{"compound": "GaN (gallium mononitride)", "system": "Si-N pair (Si_Ga–N_i), charge +1, spin 1/2, about Cs symmetry, nucleus: Ga with 4 N at 1.91 to 1.94 Å, 2.6 Å from the atom with the most spin", "method": "HSE06", "remark": "the isotropic part lacks core polarization", "⁶⁹Ga isotropic hyperfine coupling [MHz]": 109, "⁶⁹Ga anisotropic hyperfine parameter b (A∥ = a + 2b) [MHz]": 16.8}